* TiZrN2 (P4/mmm): DFT (PBE) DOS near E_F (about ±0.2 eV) 0.416 states/eV per atom, ⟨v_F⟩ 7.255 10⁵ m/s, shear modulus (VRH average) 164.9 GPa, polycrystalline Young's modulus (Hill) 407.8 GPa, c11 466.5 GPa, c12 183.3 GPa
* SiC (Pmm2), +1.2% biaxial strain in the (010) plane: DFT (PBE) DOS near E_F (about ±0.2 eV) 0.146 states/eV per atom, mean in-plane stress σ_∥ (positive = tensile) 4.443 GPa
* SnSeTe (P3m1): DFT-LDA DOS near E_F (about ±0.2 eV) 0.494 states/eV per atom, shear modulus (VRH average) 13.03 GPa, polycrystalline Young's modulus (Hill) 36.57 GPa, c11 87.93 GPa, c12 43.59 GPa, c13 58.02 GPa
* TiHfSi2 (Pmn2_1): DFT (PBEsol) DOS near E_F (about ±0.2 eV) 0.281 states/eV per atom
* BeGeCTe (R3m): DFT (PBEsol) DOS near E_F (about ±0.2 eV) 0.513 states/eV per atom, ⟨v_F⟩ 7.332 10⁵ m/s
* Ni2SrAs2 (I4/mmm), (001)-plane biaxial strain: +2%: DFT (PBEsol) DOS near E_F (about ±0.2 eV) 0.564 states/eV per atom
* Sn2Mn3V3 (Pm), under 2.5 GPa: r2SCAN meta-GGA (remark: doubtful) DOS near E_F (about ±0.2 eV) 0.691 states/eV per atom, DOS spin polarization near E_F 9.42 %, maximum atom-resolved spin moment 2.816 Bohr magnetons
* Bi2SbGaTe6 (Cm), -1.5% biaxial strain in the (100) plane: rev-vdW-DF2 (remark: doubtful) DOS near E_F (about ±0.2 eV) 0.186 states/eV per atom